First-principles data

| Formula | Space group | Case | Theory | Remark | Result |
|---|---|---|---|---|---|
| GaN(0001), with OH on three in four of the top Ga atoms and H2O on the rest | - | Hf atom (in Cl3Hf; bonded to 3 Cl, and to 3 O of the surface) of the adsorbed product of the step O-H* + HfCl4 → O-HfCl3* + HCl, coverage 0.95 per nm² | r2SCAN ΔSCF on r2SCAN+rVV10 geometries | not checked against measurements; the slab has an unscreened polarization field; the surface is metastable, as it has a lower form; the product may have lower forms; less sure for a transition metal in a compound | E_B(Hf 4f7/2) − E_B(Hf 4f7/2 of Hf bonded to 4 Cl in gas-phase HfCl4) -2.23 eV; initial-state part of BE(Hf 4f7/2) − BE(4f7/2 of Hf bonded to 4 Cl in HfCl4 gas) -1.12 eV; final-state effect on the Hf 4f7/2 core-electron binding energy shift from Hf bonded to 4 Cl in gaseous HfCl4 -1.11 eV |
| Mo(110), with half a layer of O in threefold hollows (2×1) | - | C atom (in C8H8O2Ru; bonded to H, 2 C and Ru; one of 2 alike) of reacted tricarbonyl(1,3-cyclohexadiene)ruthenium (split into C8H8O2Ru (on Mo and O) and CO (on Mo)), coverage 0.89 per nm² | r2SCAN+rVV10 | other products may be lower | d_C-H 1.08 Å; lower end of the C–C bond-length range 1.41 Å; max. C-C bond distance 1.45 Å; d_C-Ru 2.24 Å; Δz above the uppermost heavy atom of the adsorbate-free surface 3.2 Å |
| amorphous In-Ga-Zn oxide (In:Ga:Zn = 3:1:1) | - | Zn atom (bonded to 5 O; 3.83 Å from the defect) at interstitial H (charge -1; as a hydroxyl; nearest metals In at 2.5 Å, Zn at 2.7 Å, In at 2.7 Å, In at 2.8 Å and In at 3.1 Å) | LAK on r2SCAN geometries | such values missed their lab check; a learned potential made the glass; it may ionize in a larger cell; metals trap two of the electrons, and in HSE06 such forms are almost never as stable as charge +1; includes a lasting rearrangement of the glass | ⁶⁷Zn quadrupole coupling C_Q (eQV_zz/h) 29.0 MHz |
| bare ruthenium(0001) | - | reaction RuO4 → RuO3* + O* at a full inhibitor layer of trichloro(propyl)silane (bound by Si(nPr)Cl3 → SiC3H7Cl* + 2 Cl*; 1.3 per nm²), less one molecule per cell,, 1.57 nm² supercell | optB88-vdW//r2SCAN+rVV10 | not checked against measurements; its electronic state is in doubt | ΔE_rxn (separated reactants → adsorbed products) -4.80 eV |
| intermetallic Ru2Al3 | I4/mmm | DFT-r2SCAN optimised crystal structure | LAK | - | mean Fermi velocity v_F 6.73 ×10⁵ m/s |
| O-vacancy defect near the interface of an amorphous Al2O3 film on amorphous SiO2 | - | site in the amorphous Al2O3 film, 3.7 Å off interface 1, CN = 3 (Al) | HISS | one site in one model; includes a wider rearrangement of the stack; not converged with the cell's size; a lower structure may be missing; the same calculation in HSE06 missed its lab check | ε(+2/0) − E_VBM, a-Al2O3 4.18 eV |
| adsorbate-free Si(100) with buckled Si-Si dimers in a p(2×2) arrangement | - | Cl atom (bonded to Si of the surface) of reacted HCl (split into Cl (on Si) and H (on Si)), surface coverage 0.85 nm⁻² | PBEsol ΔSCF on r2SCAN+rVV10 geometries | not checked against measurements; other products may be lower | Cl 2p3/2 binding energy shift relative to Cl bonded to H in gas-phase HCl -3.43 eV |
| zinc-blende GaP | F-43m | In on Ga's site, neutral, 1e20 defects/cm³ | r2SCAN + T-matrix and Boltzmann transport | this method missed its lab check | lattice thermal conductivity κ_L at 300 K in the mass-only approximation for defect scattering 62.0 W/m·K; lattice thermal conductivity κ_L at 300 K including only the force-constant perturbation of the defect 85.4 W/m·K |
| amorphous SiO2 with 4.1 OH/nm² | - | reaction OH* + BuPO3H2 → O2P(OH)Bu* + H2O (BuPO3H2 = butylphosphonic acid), 1.45 nm² supercell | ωB97M-V//r2SCAN+rVV10 | not checked against measurements; one patch of a glass that a learned potential made; the slab has a lower form | ΔE_rxn (separated reactants → adsorbed products) -1.29 eV; ΔE_r for non-interacting reactants going to non-interacting products -0.88 eV; desorption energy of the gaseous by-product 0.41 eV |
| intermediate in the aqueous cleavage of the Si-O bond of Si(OSiH3)2(CH3)-OSiH3 (a cluster model of a low-k organosilicate) by F⁻ with NH4⁺ | - | 3 further explicit waters, etchant at 1 mol/L, its parts already together, associative path; at this point: adduct | B3LYP-D4/C-PCM | - | interatomic distance r(Si-O) for the bond to the departing group 1.690 Å; Si–F bond distance (new bond) 1.852 Å; ∠(new ligand–central atom–leaving group) 87 degrees |
| (11-22)[1-100] symmetric tilt GB in hcp Re | - | - | r2SCAN + Landauer transport | this method missed its lab check | RA product 0.853 fΩ m²; ⟨R⟩, average electron reflection probability 51.1 %; area-normalized Landauer conductance 0.5994 ×10¹⁵ S/m² |
| amorphous InGaZnO4 (cooled at 270 K/ps) | - | Zn atom (bonded to 3 O; to 4 O without the defect; 2.47 Å from the defect) at an O vacancy (charge 0; the missing O was bonded to 1 In, 1 Ga and 2 Zn; nearest metals Zn at 1.8 Å, Ga at 1.9 Å, In at 2.0 Å, Zn at 2.5 Å and Zn at 3.7 Å) | DFT (r2SCAN) | not checked against measurements; a learned potential made the glass; with the core hole its sign may differ | Zn 1s XPS binding energy shift (initial-state approximation) referenced to the mean of all Zn sites in the defect-free film 0.59 eV; initial-state Zn 1s core-level shift (CLS) from the same atom's binding energy in the pristine structure 0.73 eV |
| p(2×2)-O/Ir(111) (0.25 ML, fcc hollow) | - | surface Ir atom (bonded to 9 Ir, and to C of the adsorbate; 1.1 Å below the adsorbate-free surface's top heavy atom) beside intact adsorbed hexafluorobutadiene, surface coverage 0.98 nm⁻² | PBEsol ΔSCF on r2SCAN+rVV10 geometries | its lab check passed, but had no case like this; at best metastable, as a reacted form is lower; a bond of the surface opens | E_B(Ir 4f7/2) (E_F = 0, calibrated to one experimental line) 60.44 eV; ΔE_B(Ir 4f7/2) relative to the substrate line -0.37 eV |
| amorphous TiO2 with 4.1 OH/nm² | - | H2O adsorbed on a full inhibitor layer of butylphosphonic acid (bound by BuPO3H2 + OH* → PC4H10O3* + H2O; 3.4 per nm²), 1.46 nm² supercell | transition-state theory on r2SCAN+rVV10 | this method missed its lab check on layers' densities and losses; one patch of a glass that a learned potential made | Arrhenius desorption activation energy of the intact molecule at 250 °C 0.59 eV; log10 of the prefactor of molecular desorption in s⁻¹ at 250 °C 16.0; log10[k_des,mol (s⁻¹)] at 150 °C 8.9; log10[k_des,mol (s⁻¹)] at 250 °C 10.3; log10[k_des,mol (s⁻¹)] at 350 °C 11.2; log10[k_des,mol (s⁻¹)] at 450 °C 11.8 |
| indium gallium oxide (amorphous, 2 In per 1 Ga) | - | O atom (bonded to 2 In and 2 Ga at 1.94 to 2.22 Å), pristine structure from quench run 1 | r2SCAN with semicore states | such values missed their lab check; a learned potential made the glass | ¹⁷O quadrupole coupling constant (C_Q) -2.20 MHz |
| diffusion of the Sc vacancy along the metastable form of the coincidence interface of Al3Sc(111) with N-terminated wurtzite AlN(000-1) | - | 4:13 lattice match, 13.9° rotation, strains of 3.2% and 3.2% in AlN | DFT-PBEsol | the same calculation in r2SCAN missed its lab check; an idealized interface; the clean interface may be only metastable | E_m along [10-1] 2.08 eV; E_m along [-12-1] 2.51 eV; excess migration barrier over bulk for the easiest direction -1.45 eV; migration barrier in the easiest direction minus the bulk's, plus the segregation energy -2.72 eV |
| step with initial state cyclo[CCHCH(O)CHCH]* and final state CHCH(O)CHCHC* on W (110) | - | - | RPBE//rev-vdW-DF2 | not checked against measurements | reaction energy at infinite separation of the adsorbed species -0.50 eV |
| solid Ga2(NEt2)2(tBu)Cl3 | - | P21/c molecular crystal with 4 formula units in the primitive unit cell | rev-vdW-DF2 | this method missed its lab check on differences between like compounds; this functional's sublimation energies depend on the pseudopotentials | static sublimation energy without vibrational contributions 129.7 kJ mol⁻¹; enthalpy of sublimation at 298 K, estimated as the static sublimation energy minus 2RT 124.8 kJ mol⁻¹; ΔE (crystal → unrelaxed gas-phase molecules) 133.2 kJ mol⁻¹; molecular relaxation energy (gas-phase minimum minus isolated molecule at its crystal geometry) -3.5 kJ mol⁻¹ |
| gas-phase ion-pair formation e⁻ + Hf(CH2tBu)Cl3 → Hf(CH2tBu)Cl2⁺ (rearranged) + Cl⁻ + e⁻ | - | - | PBE0-D3(BJ)//ωB97X-D3(BJ) | not checked against measurements | 0 K thermochemical limit for the reaction 7.92 eV |
| GaF3 in the amorphous phase | - | reaction Ga* + 3 F* + Al(CH3)3(g) → Ga vacancy + GaF2(CH3)(g) + AlF(CH3)2(g) at a top Ga atom (originally bonded to 5 F), 1.39 nm² surface cell | rev-vdW-DF2//r2SCAN+rVV10 | r2SCAN+rVV10 missed its lab check on which materials etch; one site of one small amorphous model | ΔE_rxn per atom removed (overall reaction) 0.82 eV |
| I_Al in Al(111) (site depth 2.4 Å) | - | I moves off-site on relaxation | rev-vdW-DF2 | this method missed its lab check on pure metals; in this small cell a structure with slid planes lies lower | formation energy of substitutional I on the Al site relative to HI(g) − 1/2 H2(g) and Al(s) 1.63 eV; energy of segregation from the corresponding site 4.7 Å deep to this site (negative if favorable) -0.47 eV |
| reaction C2H2* → 2 CH* on Si-terminated C49-TiSi2(021) (axes a < c < b) | - | - | optB88-vdW//rev-vdW-DF2 | not checked against measurements | reaction energy at infinite separation of the adsorbed species -0.75 eV |
| Al-substituted polar orthorhombic HfO2 with Al on 18.8% of cation sites and 4.69% of the O sites vacant to compensate it | - | zero stress, single Hf26Al6O61 SQS, homogeneous polarization switching via Pbcm, O ions crossing the cation planes | DFT (r2SCAN) | the same calculation in r2SCAN+rVV10 missed its lab check; the polar phase is strongly distorted; real films switch at far lower fields | intrinsic coercive field from the maximum slope of the switching path, forward 21.8 MV/cm; intrinsic E_c from the steepest slope of the path (backward) 21.1 MV/cm |
| clean (0001) facet of α-phase Al2O3 | - | ordered monolayer of the phosphonic acid C12H11O3P (R-PO(OH)2 → RPO3H* + H*, R = biphenyl-4-yl, H* on a surface anion), coverage 2.56 molecules nm⁻², 1 per surface cell | r2SCAN+rVV10 on rev-vdW-DF2 geometries | not checked against measurements; protons moved, so the layer isn't quite the equation's product; includes a rearrangement of the surface | ΔE_rxn per molecule (vs uncoated surface + gas, negative if favourable) -5.05 eV |
| cleavage of the Si–H bond in SiH(SiH3)2-H (Si cluster model) by aqueous HF2⁻ | - | with 3 extra explicit water molecules and 1 M etchant, via an associative route | ωB97M-V/SMD//B3LYP-D4 | this method missed its lab check; the change with temperature is unreliable | effective activation Gibbs energy at 80 °C (maximum rise above the lowest preceding minimum, reactants included) 86.0 kJ mol⁻¹; log₁₀(k_TST/s⁻¹) per bond (80 °C, [etchant] = 1 M) 0.1 |
| the gas-phase reaction Zr(NEtMe)4 + HF → ZrF(NEtMe)3 + HNEtMe | - | - | ωB97M(2)//PBE0-D3(BJ) | not checked against measurements | 298 K reaction enthalpy -127.6 kJ mol⁻¹ |
| wurtzite aluminium nitride | P6_3mc | point defect Ta_i | DFT (r2SCAN) | this charge state isn't settled | QTAIM charge of the Ta atom with the defect in the +2 charge state 1.15 e; QTAIM charge of the Ta atom with the defect in the +1 charge state 0.49 e |
| Lu-Nb co-doped m-HfO2 (P21/c), 3.12 cat% Lu and 3.12 cat% Nb | - | no applied stress, one SQS realization with cell contents Hf30LuNbO64 | DFT-PBEsol | not checked against measurements | energy above the polar orthorhombic phase (Pca2_1) -58.8 meV per formula unit |
| ordered Hf0.5Zr0.5O2 | Pc | C_O-N_O pair, polar orthorhombic phase, Hf and Zr in alternate (001) planes, charge +1, at a 4-fold site of O, C1 symmetry, local vibrational mode: the only one, mainly a stretch of N-C | DFT (r2SCAN) | its lab check passed, but had no case like this | harmonic frequency ω 1383 cm^-1; harmonic wavenumber after ¹⁴N → ¹⁵N isotopic substitution at the defect N atom 1362 cm^-1; harmonic wavenumber ν̃ with the defect's carbon-12 atom replaced by carbon-13 1354 cm^-1 |
| Pd5Cu5B2 (palladium copper boride) | F-43m | DFT-r2SCAN optimised crystal structure | r2SCAN+SOC | - | ρλ at constant λ 22.6 ×10⁻¹⁶ Ω m² |
| gaseous MeN=CH2 | - | name: N-methylmethanimine | PBE0-D3(BJ)//ωB97X-D3(BJ) | - | ionisation energy (vertical) 9.75 eV; adiabatic ionization energy 8.82 eV |
| Pt3Al | P4/mbm | r2SCAN structure | r2SCAN+SOC + Boltzmann transport with a constant mean free path | not checked against measurements | Δρ_⊥/ρ_0 (orbital, averaged over three axes, Bλ = 100 T·nm) 1.9 %; Δρ_⊥/ρ_0 (orbital, averaged over three axes, Bλ = 1000 T·nm) 52 %; orbital magnetoresistance with field parallel to current (average of three axes, B times mean free path = 100 T nm) 0.74 %; orbital magnetoresistance with field parallel to current (average of three axes, B times mean free path = 1000 T nm) 16 % |